DFT results

[DFT-r2SCAN] amorphous ternary oxide containing gallium and zinc in a mole ratio of 5 to 1, Ga atom (bonded to 5 O; 2.37 Å from the defect) at interstitial H (charge +1; as a hydroxyl; nearest metals Ga at 2.4 Å, Zn at 2.4 Å, Ga at 2.6 Å, Ga at 3.1 Å and Ga at 3.2 Å) (remark: such values missed their lab check; a learned potential made the glass): C_Q(⁷¹Ga) = -10.3 MHz, quadrupolar asymmetry parameter ηQ = 0.17
[HSE06 on r2SCAN geometries] amorphous InGaZnO₄, Ga atom (bonded to 4 O; 2.46 Å from the defect) at interstitial H (charge -1; as a hydroxyl; nearest metals Ga at 2.5 Å, Ga at 2.7 Å, In at 2.8 Å, Ga at 3.2 Å and Zn at 3.2 Å) (remark: such values missed their lab check; a learned potential made the glass; it may ionize in a larger cell; metals trap two of the electrons, and in HSE06 such forms are almost never as stable as charge +1; includes a lasting rearrangement of the glass): C_Q(⁷¹Ga) = 14.7 MHz